SnAu10Ca [Pmmm, orthorhombic] / DFT-r2SCAN / mean Bader basin volume (Ca): 14.8 Å³ / mean Bader basin volume (Au): 20.8 Å³ / mean Bader basin volume (Sn): 24.9 Å³
CoAsTe [P213, cubic] / DFT-r2SCAN / mean Bader basin volume (Co): 11.9 Å³ / mean Bader basin volume (As): 18.9 Å³ / mean Bader basin volume (Te): 22.9 Å³